First-principles data

clean Ru(0001), reaction Hf(MeCp)2Me(OMe) → C14H19HfO* + H* (by C-H scission; Hf(MeCp)2Me(OMe) = methoxo(methyl)bis(methylcyclopentadienyl)hafnium) at a full inhibitor layer of butanal (bound by butanal → C4H7O* + ½ H2; 3.8 per nm²), less one molecule per cell,, slab cell with a surface area of 1.57 nm²
functional: r2SCAN+rVV10
reacting C-H distance at the transition state: 1.61 angstrom
reacting H-Ru distance at the transition state: 1.70 angstrom
reacting C-Ru distance at the transition state: 2.32 angstrom